Relaxed structures from a DFT study of these cases:
- a Se vacancy with added Cl near the interface of amorphous HfO2 on monolayer WSe2
- a Se vacancy near the interface of amorphous HfO2 on monolayer WSe2

They can include metastable forms and reference structures, such as a clean host or a free molecule. Learned potentials proposed many of the starting structures, and made any amorphous part.

A periodic cell (ClH8Hf50O104Se31W16, charge -2, net moment 1 μB), relaxed in HSE06+D3(BJ):
210
Lattice="13.1978 0 0 0 11.4296 0 0 0 20.1295" pbc="T T T"
Se 5.408 0.596 1.322
Se 8.787 0.597 1.381
Se 7.012 3.428 1.437
Se 8.714 6.315 1.447
Se 7.093 9.171 1.422
Se 2.082 0.569 1.505
Se 12.055 0.599 1.51
Se 3.735 3.422 1.489
Se 10.4 3.443 1.467
Se 0.453 3.458 1.503
Se 5.349 6.308 1.483
Se 12.04 6.295 1.517
Se 0.472 9.161 1.533
Se 3.705 9.243 1.536
Se 10.41 9.168 1.481
Se 2.104 6.315 1.552
W 7.073 11.13 2.96
W 5.336 2.362 3.05
W 2.099 2.478 3.146
W 8.707 2.478 3.061
W 10.355 5.347 3.117
W 7.045 5.354 3.076
W 8.729 8.222 3.086
W 5.404 8.264 3.081
W 10.374 11.077 3.115
W 3.83 11.222 3.088
W 12.011 2.499 3.158
W 0.458 5.342 3.18
W 3.754 5.321 3.155
W 2.113 8.23 3.188
W 12.017 8.203 3.163
W 0.473 11.062 3.192
Se 8.654 0.594 4.708
Se 7.005 3.373 4.676
Se 5.423 6.342 4.721
Se 8.68 6.308 4.739
Se 7.06 9.261 4.676
Se 2.194 0.605 4.821
Se 11.992 0.596 4.813
Se 3.79 3.341 4.782
Se 0.459 3.436 4.819
Se 10.307 3.441 4.762
Se 2.121 6.293 4.815
Se 11.98 6.29 4.813
Se 0.46 9.156 4.844
Se 10.34 9.174 4.779
Se 3.823 9.288 4.758
Cl 5.745 0.38 6.11
H 2.932 5.9 6.996
H 5.85 6.649 7.03
O 5.442 3.48 7.318
H 8.465 7.121 7.313
H 0.343 0.378 7.527
O 3.511 6.151 7.725
O 0.115 10.889 7.726
O 0.909 2.13 7.812
O 10.953 2.538 7.866
O 6.128 6.344 7.902
O 8.381 7.782 8.009
Hf 5.938 1.715 8.08
O 2.782 9.434 8.231
O 3.98 1.024 8.433
O 7.958 1.384 8.549
O 13.047 5.092 8.507
Hf 12.661 3.217 8.643
O 1.014 7.714 8.586
Hf 4.979 4.731 8.75
O 11.908 8.671 8.948
Hf 2.35 1.941 9.138
O 10.647 6.429 9.06
Hf 2.972 7.566 9.115
Hf 0.634 9.694 9.13
O 3.135 3.838 9.189
O 5.97 11.243 9.182
Hf 9.98 8.29 9.342
O 4.977 8.572 9.341
Hf 4.028 10.543 9.336
Hf 9.9 2.046 9.384
Hf 6.789 7.537 9.482
O 8.746 3.765 9.648
Hf 12.708 6.732 9.589
O 5.779 3.015 9.77
O 9.862 11.247 9.761
O 2.047 0.001 9.851
O 8.088 9.235 9.887
Hf 7.79 11.269 9.945
O 6.453 5.582 10.211
O 4.024 6.095 10.246
O 11.726 1.372 10.323
O 0.798 2.979 10.268
O 11.272 3.675 10.36
Hf 9.888 5.214 10.617
O 1.58 6.262 10.65
O 2.225 9.067 10.657
O 8.774 7.07 10.754
Hf 7.262 3.321 11.047
Hf 2.339 4.4 11.034
O 13.021 10.601 10.957
O 8.362 1.466 11.168
O 3.125 2.147 11.177
O 13.088 8.052 11.234
O 10.462 9.009 11.256
O 11.534 6.104 11.419
O 4.231 10.774 11.411
Hf 11.135 11.134 11.378
O 6.349 7.892 11.596
Hf 12.607 2.667 11.838
O 7.056 10.511 11.756
Hf 5.208 6.104 11.905
Hf 1.657 11.008 11.87
O 8.829 4.38 12.14
Hf 8.423 8.77 12.099
Hf 1.692 7.757 12.15
O 6.252 1.917 12.339
Hf 4.349 1.298 12.444
O 0.852 4.241 12.428
O 3.749 4.712 12.406
O 6.311 4.467 12.538
O 3.786 7.831 12.514
Hf 5.254 9.39 12.645
O 0.72 1.257 12.689
Hf 11.672 7.674 12.688
O 11.235 1.256 12.782
O 9.354 10.685 12.924
Hf 7.611 0.544 13.166
O 1.33 9.506 13.2
O 2.909 0.193 13.383
O 11.742 3.722 13.367
O 9.719 8.081 13.547
O 0.421 7.074 13.609
O 7.123 8.94 13.731
O 11.898 9.524 13.72
O 5.57 11.313 13.665
O 8.536 2.276 13.825
Hf 7.839 4.256 13.938
O 3.665 2.494 14.005
Hf 13.187 5.051 14.15
O 7.977 6.248 14.126
O 5.233 6.331 14.075
O 11.412 6.212 14.174
Hf 10.504 2.409 14.285
Hf 4.29 4.37 14.431
Hf 1.847 1.56 14.482
O 2.703 5.597 14.624
O 4.787 9.015 14.662
Hf 10.221 10.037 14.812
O 0.646 3.136 14.866
O 6.238 3.886 15.089
Hf 6.633 7.555 15.122
Hf 0.326 9.418 15.1
O 7.679 11.368 15.142
O 9.585 4.273 15.167
Hf 9.734 6.504 15.197
O 10.204 0.659 15.326
Hf 3.497 7.298 15.265
O 1.203 11.262 15.463
Hf 5.617 10.741 15.601
O 2.054 8.601 15.785
O 10.168 8.353 15.972
O 11.477 2.603 16.128
O 11.914 10.326 16.057
O 13.123 5.193 16.171
O 5.183 7.099 16.42
O 2.262 2.094 16.489
O 4.224 3.968 16.531
O 7.947 6.849 16.464
O 6.683 9.342 16.593
O 6.067 1.139 16.678
O 12.9 8.023 16.831
O 3.998 11.097 16.822
O 8.122 2.854 16.886
Hf 0.22 3.225 16.924
Hf 8.294 0.781 16.963
Hf 6.189 3.399 17.081
O 10.183 5.833 17.126
O 2.948 6.602 17.086
Hf 11.386 0.584 17.164
O 9.6 10.608 17.181
Hf 10.076 3.726 17.294
Hf 1.952 0.165 17.416
O 0.068 1.202 17.612
Hf 1.683 8.019 17.84
Hf 10.78 8.918 17.829
Hf 12.375 6.133 17.92
O 9.952 1.686 18.016
O 6.441 5.141 18.044
Hf 3.207 3.13 18.094
O 11.888 4.109 18.183
Hf 4.729 6.488 18.245
O 1.377 9.966 18.297
O 1.412 3.785 18.369
Hf 8.159 6.421 18.35
Hf 5.089 0.515 18.468
O 7.305 0.043 18.555
O 8.869 8.36 18.606
Hf 7.082 9.423 18.569
O 5.215 2.6 18.655
O 11.731 10.555 18.72
O 3.115 1.148 18.784
O 8.973 4.55 18.935
O 0.804 6.625 18.878
O 11.282 7.42 18.939
O 6.46 7.489 18.894
O 3.599 8.097 18.914
H 12.671 10.432 18.93
O 3.607 4.985 19.123
H 4.112 8.925 19.123
O 5.245 10.055 19.082
H 2.691 5.299 19.229
H 8.464 3.984 19.527

A periodic cell (ClH8Hf50O104Se31W16, charge -3), relaxed in HSE06+D3(BJ):
210
Lattice="13.1978 0 0 0 11.4296 0 0 0 20.1295" pbc="T T T"
Se 5.35 0.567 1.296
Se 8.82 0.598 1.326
Se 10.399 3.457 1.443
Se 8.679 6.312 1.427
Se 7.059 9.214 1.441
Se 2.024 0.573 1.497
Se 12.04 0.598 1.524
Se 3.722 3.404 1.511
Se 6.979 3.39 1.456
Se 0.436 3.463 1.5
Se 5.321 6.294 1.488
Se 12.02 6.301 1.511
Se 0.446 9.161 1.535
Se 3.663 9.231 1.54
Se 10.391 9.164 1.479
Se 2.083 6.306 1.559
W 7.103 11.255 2.911
W 8.746 2.44 3.03
W 5.268 2.266 3.088
W 7.027 5.344 3.067
W 10.327 5.355 3.103
W 8.708 8.218 3.067
W 5.363 8.258 3.077
W 10.342 11.079 3.109
W 3.753 11.236 3.075
W 2.059 2.473 3.153
W 11.99 2.514 3.152
W 0.433 5.34 3.182
W 3.73 5.312 3.162
W 2.077 8.222 3.192
W 11.994 8.205 3.163
W 0.447 11.058 3.201
Se 6.999 3.326 4.642
Se 7.038 9.327 4.609
Se 8.638 0.61 4.726
Se 10.286 3.449 4.75
Se 5.411 6.334 4.719
Se 8.649 6.31 4.73
Se 2.157 0.608 4.839
Se 11.96 0.603 4.807
Se 3.757 3.327 4.799
Se 0.427 3.438 4.825
Se 2.097 6.287 4.823
Se 11.949 6.289 4.806
Se 10.305 9.17 4.769
Se 3.788 9.291 4.75
Se 0.43 9.151 4.85
Cl 5.723 0.354 6.145
H 2.995 5.932 6.961
H 5.899 6.648 7.017
O 5.473 3.485 7.324
H 8.485 7.157 7.306
H 0.373 0.36 7.504
O 3.535 6.15 7.732
O 0.14 10.877 7.724
O 0.934 2.11 7.807
O 10.945 2.575 7.842
O 6.157 6.358 7.902
O 8.411 7.794 8.025
Hf 5.96 1.717 8.072
O 2.806 9.428 8.239
O 4.008 1.026 8.456
O 13.062 5.068 8.53
O 7.975 1.397 8.558
Hf 12.677 3.183 8.625
O 1.036 7.704 8.583
Hf 5.01 4.738 8.745
O 11.932 8.665 8.955
Hf 2.372 1.937 9.139
O 10.674 6.42 9.082
Hf 2.991 7.559 9.118
Hf 0.663 9.686 9.124
O 3.169 3.831 9.181
O 5.994 11.244 9.2
Hf 4.049 10.544 9.343
Hf 9.917 2.068 9.364
Hf 10.01 8.28 9.359
O 5.001 8.569 9.359
Hf 6.814 7.55 9.487
Hf 12.739 6.717 9.596
O 8.762 3.781 9.662
O 9.882 11.28 9.74
O 5.806 3.028 9.779
O 8.126 9.245 9.909
O 2.072 11.425 9.856
Hf 7.807 11.28 9.957
O 11.817 1.379 10.204
O 0.837 2.995 10.25
O 6.472 5.612 10.21
O 4.032 6.078 10.258
O 11.279 3.662 10.364
Hf 9.913 5.213 10.647
O 1.596 6.256 10.644
O 2.248 9.056 10.659
O 8.816 7.076 10.78
O 13.047 10.589 10.946
Hf 2.382 4.403 11.02
Hf 7.283 3.317 11.058
O 8.365 1.468 11.179
O 3.149 2.15 11.18
O 13.112 8.044 11.239
O 10.498 9.033 11.267
Hf 11.176 11.17 11.31
O 11.569 6.09 11.438
O 4.243 10.774 11.42
O 6.382 7.9 11.613
Hf 12.646 2.682 11.798
O 7.065 10.519 11.766
Hf 5.235 6.109 11.91
Hf 1.681 10.985 11.879
Hf 8.457 8.793 12.115
O 8.864 4.364 12.169
Hf 1.72 7.75 12.157
O 6.266 1.933 12.376
O 0.893 4.229 12.419
O 3.792 4.695 12.403
Hf 4.36 1.304 12.46
O 6.357 4.489 12.53
O 3.817 7.826 12.522
O 11.209 1.323 12.634
Hf 5.287 9.401 12.648
O 0.72 1.237 12.673
Hf 11.705 7.671 12.7
O 9.357 10.674 12.943
Hf 7.625 0.547 13.191
O 1.364 9.483 13.2
O 11.767 3.733 13.333
O 2.919 0.191 13.39
O 0.44 7.058 13.598
O 9.751 8.088 13.569
O 5.577 11.312 13.673
O 7.17 8.957 13.752
O 11.957 9.479 13.788
O 8.576 2.267 13.854
O 3.657 2.491 14.016
Hf 7.847 4.245 13.959
Hf 0.011 5.041 14.132
O 5.256 6.324 14.085
Hf 10.55 2.407 14.238
O 7.989 6.239 14.155
O 11.426 6.209 14.189
Hf 4.272 4.37 14.433
Hf 1.832 1.542 14.484
O 2.697 5.614 14.584
O 4.836 9.015 14.656
O 0.621 3.103 14.845
Hf 10.262 9.979 14.819
O 10.539 0.576 15.111
O 6.22 3.863 15.079
Hf 6.647 7.569 15.134
O 7.652 0.042 15.175
O 9.595 4.276 15.183
Hf 9.747 6.492 15.221
Hf 3.53 7.309 15.241
Hf 0.361 9.346 15.162
O 1.162 11.264 15.462
Hf 5.598 10.761 15.622
O 2.194 8.681 15.77
O 10.178 8.314 16.032
O 11.45 2.615 16.119
O 13.133 5.146 16.14
O 11.937 10.164 16.227
O 5.193 7.124 16.428
O 2.237 2.096 16.486
O 4.195 3.99 16.536
O 7.941 6.87 16.492
O 13.14 7.847 16.645
O 6.659 9.383 16.633
O 6.027 1.148 16.738
O 3.97 11.12 16.815
O 8.077 2.867 16.898
Hf 0.194 3.211 16.917
O 2.958 6.564 17.04
O 9.541 10.663 16.959
Hf 11.382 0.581 17.061
Hf 8.205 0.792 17.053
Hf 6.146 3.388 17.079
O 10.158 5.835 17.159
Hf 10.058 3.731 17.291
Hf 1.911 0.144 17.41
O 0.034 1.183 17.602
Hf 12.401 6.167 17.839
Hf 1.717 7.981 17.812
O 9.92 1.66 17.937
Hf 10.595 9.007 17.898
O 6.427 5.131 18.034
Hf 3.161 3.129 18.098
O 11.876 4.131 18.149
Hf 4.702 6.44 18.228
O 1.389 9.921 18.246
O 1.366 3.766 18.376
Hf 8.114 6.401 18.373
Hf 5.018 0.529 18.511
O 7.262 0.02 18.626
Hf 6.955 9.401 18.646
O 5.161 2.613 18.662
O 8.794 8.392 18.651
O 3.059 1.148 18.786
O 11.382 7.545 18.83
O 11.423 10.701 18.782
O 8.941 4.538 18.938
O 0.802 6.601 18.853
O 6.413 7.454 18.913
O 3.594 8.028 18.928
O 3.56 4.973 19.127
O 5.136 10.049 19.083
H 4.072 8.868 19.154
H 2.654 5.299 19.273
H 12.226 10.668 19.309
H 8.449 3.982 19.557

A periodic cell (ClH8Hf50O104Se31W16, charge -4, net moment 1 μB), relaxed in HSE06+D3(BJ):
210
Lattice="13.1978 0 0 0 11.4296 0 0 0 20.1295" pbc="T T T"
Se 5.298 0.566 1.307
Se 8.81 0.573 1.328
Se 7.057 3.395 1.393
Se 10.413 3.439 1.439
Se 5.314 6.239 1.439
Se 8.678 6.317 1.409
Se 2.026 0.532 1.501
Se 12.036 0.563 1.538
Se 0.445 3.418 1.505
Se 3.679 3.371 1.477
Se 12.021 6.278 1.504
Se 0.43 9.123 1.527
Se 3.623 9.114 1.476
Se 10.378 9.149 1.485
Se 7.018 9.26 1.467
Se 2.06 6.262 1.551
W 5.379 2.362 3.006
W 8.768 2.421 3.028
W 7.031 5.322 3.037
W 5.301 8.176 3.044
W 3.762 11.008 3.022
W 7.081 11.353 2.952
W 3.731 5.275 3.131
W 10.328 5.345 3.091
W 8.688 8.209 3.058
W 10.328 11.058 3.12
W 2.071 2.432 3.155
W 11.994 2.492 3.151
W 0.423 5.299 3.179
W 2.067 8.175 3.185
W 11.983 8.175 3.161
W 0.445 11.012 3.194
Se 7.041 3.336 4.637
Se 6.976 9.324 4.562
Se 3.805 3.303 4.745
Se 10.298 3.442 4.744
Se 5.408 6.282 4.699
Se 8.635 6.301 4.709
Se 2.201 0.518 4.786
Se 8.653 0.61 4.762
Se 11.967 0.575 4.804
Se 0.438 3.397 4.825
Se 2.101 6.238 4.809
Se 11.945 6.262 4.804
Se 0.421 9.113 4.846
Se 10.283 9.142 4.767
Se 3.789 9.19 4.771
Cl 5.698 0.357 6.152
H 3.035 5.965 6.929
H 5.918 6.641 7.003
O 5.485 3.491 7.332
H 8.486 7.18 7.295
H 0.381 0.35 7.481
O 3.531 6.151 7.739
O 0.141 10.878 7.734
O 0.942 2.11 7.809
O 10.943 2.587 7.841
O 6.159 6.367 7.899
O 8.416 7.801 8.03
Hf 5.965 1.717 8.06
O 2.805 9.432 8.248
O 4.016 1.032 8.473
O 13.064 5.067 8.544
O 7.977 1.403 8.563
Hf 12.681 3.179 8.619
O 1.037 7.706 8.589
Hf 5.015 4.743 8.742
O 11.934 8.669 8.963
Hf 2.375 1.94 9.143
O 10.677 6.422 9.089
Hf 2.992 7.56 9.117
Hf 0.668 9.688 9.128
O 3.177 3.832 9.186
O 5.998 11.243 9.205
Hf 4.052 10.548 9.349
Hf 9.918 2.077 9.36
Hf 10.014 8.281 9.365
O 5.001 8.572 9.362
Hf 6.815 7.559 9.484
Hf 12.742 6.719 9.603
O 8.763 3.788 9.667
O 9.883 11.292 9.736
O 5.811 3.037 9.786
O 8.131 9.251 9.917
O 2.075 11.428 9.863
Hf 7.808 11.287 9.961
O 11.833 1.384 10.181
O 0.843 3.001 10.247
O 6.472 5.628 10.208
O 4.028 6.081 10.265
O 11.28 3.663 10.367
Hf 9.918 5.216 10.654
O 1.596 6.259 10.65
O 2.252 9.06 10.664
O 8.825 7.081 10.79
O 13.049 10.594 10.948
Hf 2.392 4.408 11.022
Hf 7.286 3.316 11.062
O 8.362 1.472 11.184
O 3.15 2.152 11.188
O 13.114 8.05 11.244
O 10.502 9.047 11.273
Hf 11.181 11.182 11.296
O 11.574 6.094 11.443
O 4.247 10.776 11.426
O 6.386 7.907 11.617
Hf 12.654 2.688 11.79
O 7.066 10.525 11.772
Hf 5.242 6.114 11.914
Hf 1.68 10.987 11.887
Hf 8.461 8.801 12.121
O 8.873 4.365 12.175
Hf 1.724 7.755 12.162
O 6.264 1.939 12.387
O 0.9 4.225 12.418
O 3.806 4.69 12.402
Hf 4.36 1.304 12.466
O 6.371 4.498 12.527
O 3.82 7.829 12.533
O 11.198 1.342 12.602
O 0.715 1.238 12.677
Hf 11.713 7.675 12.709
Hf 5.293 9.406 12.661
O 9.352 10.678 12.957
Hf 7.621 0.55 13.203
O 1.361 9.485 13.203
O 11.771 3.736 13.327
O 2.916 0.194 13.395
O 0.444 7.044 13.587
O 9.757 8.094 13.575
O 5.571 11.311 13.684
O 7.178 8.962 13.758
O 11.969 9.466 13.821
O 8.587 2.267 13.858
O 3.659 2.491 14.022
Hf 7.855 4.249 13.965
Hf 0.014 5.042 14.131
O 5.265 6.325 14.085
Hf 10.561 2.408 14.23
O 7.993 6.244 14.166
O 11.429 6.212 14.191
Hf 4.278 4.368 14.437
Hf 1.832 1.545 14.496
O 2.701 5.609 14.573
O 4.846 9.015 14.665
O 0.618 3.102 14.843
Hf 10.261 9.98 14.831
O 10.63 0.567 15.069
O 6.225 3.856 15.076
O 7.637 0.07 15.18
O 9.598 4.281 15.182
Hf 9.752 6.501 15.23
Hf 3.541 7.302 15.234
Hf 6.656 7.581 15.151
Hf 0.365 9.352 15.188
O 1.159 11.273 15.471
Hf 5.591 10.766 15.646
O 2.204 8.671 15.749
O 10.188 8.315 16.047
O 11.447 2.624 16.114
O 13.136 5.148 16.135
O 11.943 10.15 16.28
O 5.201 7.118 16.427
O 2.24 2.107 16.488
O 4.2 3.993 16.539
O 7.952 6.88 16.502
O 13.157 7.831 16.628
O 6.656 9.396 16.654
O 6.027 1.149 16.765
O 3.962 11.134 16.82
O 8.077 2.867 16.894
Hf 0.196 3.219 16.92
O 9.532 10.673 16.879
Hf 11.391 0.591 17.046
O 2.966 6.546 17.023
Hf 8.197 0.791 17.07
Hf 6.147 3.388 17.084
O 10.167 5.836 17.157
Hf 10.056 3.734 17.288
Hf 1.91 0.154 17.425
O 0.033 1.199 17.601
Hf 12.399 6.173 17.834
Hf 1.729 7.964 17.798
O 9.918 1.661 17.922
Hf 10.593 9.036 17.918
O 6.441 5.134 18.026
Hf 3.161 3.139 18.113
O 11.876 4.133 18.144
Hf 4.713 6.432 18.228
O 1.417 9.905 18.205
O 1.364 3.774 18.376
Hf 8.121 6.412 18.388
Hf 5.017 0.543 18.549
O 7.269 0.019 18.647
O 8.792 8.411 18.65
O 5.162 2.629 18.669
Hf 6.945 9.406 18.698
O 3.058 1.161 18.794
O 0.803 6.598 18.843
O 11.385 7.559 18.813
O 11.344 10.754 18.774
O 8.947 4.543 18.931
O 6.417 7.453 18.913
O 3.61 8.033 18.88
O 3.557 4.982 19.119
H 4.079 8.879 19.112
O 5.116 10.051 19.075
H 2.659 5.308 19.303
H 8.467 3.996 19.571
H 11.722 11.001 19.628
